First-principles data

[r²SCAN] HfTi₄N₆ in Cmcm, no. 63, dilute Se impurity: enthalpy of solution of Se substituting for N = 3.12 eV, enthalpy of solution of Se substituting for N at the solubility limit = 3.85 eV, relaxation volume of Se on the N site = 13.6 Å³
[r²SCAN] Co₁₉Si₈B₄ in C2, no. 5: net magnetization = 0.52 μ_B/atom
[r²SCAN] MoNiP₂ in P6₃/mmc, no. 194, (101̄3) slab (remark: on (10−13), O next to Mo, H to P): r2SCAN energy of H₂O fragments coadsorbed on neighboring sites = -1.38 eV
[r²SCAN] KTaO3 in Pm-3m, neutral O vacancy, O-rich: ΔE_f = 6.06 eV